near-interfacial oxygen vacancy in the Al2O3/In0.5Ga0.5As(110) system, 3.3 Å into the amorphous Al2O3 from interface 2, the lower (110) face of In0.5Ga0.5As against Al2O3, at a site bonded to 3 Al, Fermi level at the VBM of In0.5Ga0.5As, against O2 molecules by HISS (remark: one site in one model; not checked against measurements) → formation energy, charge state 0 6.84 eV
Hf(N(CH3)2)(NH3)Cp adsorbed on Hf/N-terminated HfN(100) by optB88-vdW//rev-vdW-DF2 (remark: the same calculation in rev-vdW-DF2 missed its lab check) → formation energy (reference phases: Hf(s), CH4(g), NH3(g), H2(g)) 4.17 eV
silicon vacancy close to the Si(111)/SiO2 interface, 4.0 Å inside the Si as measured from interface 1, site with 4 bonds to Si, EF = 0 (VBM of Si), relative to elemental Si by r2SCAN (remark: one site in one model; a nearby site is lower; a lower state of another sort isn't counted; not checked against measurements) → formation energy, charge state +2 4.84 eV, formation energy, charge state +1 4.18 eV, formation energy, charge state -1 4.45 eV, formation energy, charge state -2 5.37 eV
an As vacancy near the interface of Al2O3 on As-terminated GaAs(001), 3.6 Å into the GaAs from interface 1, the upper As-terminated (001) face of GaAs against Al2O3, at a site bonded to 4 Ga, Fermi level at the VBM of GaAs, against grey As by HSE06 (remark: one site in one model; the defect moves or rebonds away from this site; not checked against measurements) → formation energy, charge state 0 3.18 eV
interstitial C defect in the near-interface region of a SiO2/4H-SiC(1-100) stack, 1.0 Å into the amorphous SiO2 from interface 2, bonded to 1 C + 1 O at charge +2, bonded to 1 C + 1 O + 1 Si at charge -2, Fermi level at the VBM of 4H-SiC, against graphite by HSE06 (remark: one site in one model; includes a wider rearrangement of the stack; the defect moves or rebonds away from this site; not converged with the cell's size; not checked against measurements) → formation energy, charge state 0 1.16 eV
atomic O adsorbed on Ru(10-15) precovered with 1.2 dmbd per nm², 1.69 nm² cell, dmbd: 2,3-dimethylbutadiene by r2SCAN+rVV10//rev-vdW-DF2 (remark: the same calculation in rev-vdW-DF2 missed its lab check on clean surfaces) → formation energy relative to H2O(g) and H2(g) -0.92 eV
Ge vacancy near the interface in a HfO2/SiO2/Si0.75Ge0.25(001) stack, Si0.75Ge0.25 strained to Si, 7.3 Å into the Si0.75Ge0.25 from interface 4, the lower (001) face of Si0.75Ge0.25 against SiO2, at a site bonded to 1 Ge + 3 Si, Fermi level at the VBM of Si0.75Ge0.25, against Ge by r2SCAN (remark: one site in one model; the defect moves or rebonds away from this site; not converged with the cell's size; not checked against measurements) → formation energy, charge state -1 3.36 eV, formation energy, charge state -2 3.74 eV
Si vacancy near the SiO2/relaxed Si0.75Ge0.25(001) interface, z = 7.9 Å into Si0.75Ge0.25 from interface 1, NN: 1 Ge + 3 Si, EF = Si0.75Ge0.25 VBM, against Si by r2SCAN (remark: one site in one model; the defect moves or rebonds away from this site; not checked against measurements) → formation energy, charge state -1 4.00 eV
V_O near the orthorhombic Hf0.5Zr0.5O2(100)/amorphous Al2O3 interface, 3.9 Å into the amorphous Al2O3 from interface 2, at a site bonded to 3 Al, Fermi level at the VBM of orthorhombic Hf0.5Zr0.5O2, against O2 molecules by HISS (remark: one site in one model; not converged with the cell's size; not checked against measurements) → formation energy, charge state 0 6.94 eV
V_O near the HfO2/GaAs(001) interface (Ga-terminated GaAs), 4.4 Å into the amorphous HfO2 from interface 2, the lower cation-terminated (001) face of GaAs against HfO2, at a site bonded to 3 Hf, Fermi level at the VBM of GaAs, against O2 molecules by HISS (remark: one site in one model; not checked against measurements) → formation energy, charge state +1 4.86 eV, formation energy, charge state 0 6.81 eV
interstitial H near the interface of SiO2 on relaxed Si0.25Ge0.75(001), 1.5 Å into the amorphous SiO2 from interface 2, bonded to 1 O at charge +1, bonded to 1 Si at charge -1, Fermi level at the VBM of Si0.25Ge0.75, against H2 molecules by HISS (remark: one site in one model; its depth differs with its charge; not checked against measurements) → formation energy, charge state -1 2.26 eV
H interstitial defect near the HfO2–GaN(0001) interface, 0.1 Å into the GaN from interface 2, the N face, (000-1), of GaN against HfO2, bonded to 1 N at charge +1, bonded to 3 Hf at charge -1, Fermi level at the VBM of GaN, against H2 molecules by HSE06 (remark: one site in one model; not checked against measurements) → formation energy, charge state +1 -2.68 eV
Co on Si's site near the interface of pseudomorphic Si0.75Ge0.25 on Si(001), 2.1 Å into the Si0.75Ge0.25 from interface 1, at a site bonded to 4 Si, Fermi level at the VBM of Si0.75Ge0.25, against hcp Co and Si by HSE06 (remark: one site in one model; a lower electronic state wasn't relaxed; not converged with the cell's size; a hybrid's energy for a metal is a doubtful reference; not checked against measurements) → formation energy, charge state +1 2.25 eV
F on O's site in amorphous In-Ga-Zn oxide (In:Ga:Zn = 1:1:2), at an O site originally bonded to Ga at 1.79 Å, Ga at 1.85 Å, Zn at 1.94 Å, Fermi level at the conduction band minimum, against ½F2 and ½O2 by HSE06 (remark: a learned potential made the glass; not checked against measurements; one site in one model; it settled at another place or with other bonds) → formation energy of the defect in the +1 charge state -0.54 eV
SiH2Cl/RhSi(011) (MnP-type, b < a < c setting, Si-terminated) with 12.6 Si/nm² preadsorbed, in-plane cell area 1.58 nm² by optB88-vdW//rev-vdW-DF2 (remark: the same calculation in rev-vdW-DF2 missed its lab check on clean surfaces; the search may have missed a lower arrangement of the layer) → ΔEf (vs. SiH4(g), HCl(g), H2(g)) -1.59 eV
oxygen vacancy in amorphous SnO2, site mean, EF set to the CBM, μ = ½E(O2) by HSE06 (remark: a learned potential made the glass; not checked against measurements) → formation energy of the defect in the +2 charge state 1.57 eV
V_O defect in amorphous In-Hf oxide, In/Hf = 5/1, site mean, EF set to the CBM, μ = ½E(O2) by DD-PBE0 (remark: a learned potential made the glass; not checked against measurements; some of its traps are shallow in r2SCAN, and may ionise in a larger cell) → formation energy of the defect in the 0 charge state 3.45 eV
SiH2I adsorbed on Si-terminated NbSi2(10-12) precovered with 3.9 N(CH3)2 per nm², 1.53 nm² cell by r2SCAN+rVV10//rev-vdW-DF2 (remark: the same calculation in rev-vdW-DF2 missed its lab check on clean surfaces; the layer rearranges into a higher form than its reference, and a lower one may exist) → ΔEf (vs. SiH4(g), HI(g), H2(g)) -1.45 eV
self-trapped holes (a peroxide at charge +2) in amorphous In-Zn oxide (In:Zn = 5:1), mean over sites at the top of the valence band, Fermi level at the conduction band minimum, against the perfect film by r2SCAN (remark: a learned potential made the glass; not checked against measurements, and a related check on crystals missed) → formation energy of the defect in the +2 charge state 1.65 eV
CHCHCHCHCCHCH adsorbed on Rh(100) by r2SCAN+rVV10//rev-vdW-DF2 (remark: the same calculation in rev-vdW-DF2 missed its lab check) → formation energy relative to CH4(g) and H2(g) 5.89 eV
H interstitial defect near the SiO2–GaN(1-100) interface, 4.6 Å into the amorphous SiO2 from interface 1, bonded to 1 O at charge +1, bonded to 1 Si at charge -1, Fermi level at the VBM of GaN, against H2 molecules by HSE06 (remark: one site in one model; not checked against measurements) → formation energy, charge state 0 2.28 eV
V_O defect in amorphous Ga-Zn oxide, Ga/Zn = 2/1, averaged over 8 sites with 3 Ga neighbours around the O site, EF at the CBM, relative to ½O2 by HSE06 (remark: a learned potential made the glass; not checked against measurements) → formation energy of the defect in the +2 charge state 5.04 eV
nitrogen on the oxygen site near the interface of a-HfO2 on a-InGaZn4O7, 4.0 Å into the amorphous InGaZn4O7 from interface 2, at a site bonded to 1 Ga + 2 Zn, Fermi level at the VBM of amorphous InGaZn4O7, against N2 molecules and O2 molecules by HSE06 (remark: one site in one model; includes a wider rearrangement of the stack; not converged with the cell's size; not checked against measurements) → formation energy, charge state +4 -2.43 eV
Ni(CH2CCH2) adsorbed on Ni-terminated δ-Ni2Si(100) (axes b < a < c) precovered with 8.6 SiCl per nm², 1.05 nm² cell by RPBE//rev-vdW-DF2 (remark: the same calculation in rev-vdW-DF2 missed its lab check on clean surfaces; the layer has a lower arrangement that the search missed) → formation energy referenced to solid Ni and gas-phase CH4 and H2 5.90 eV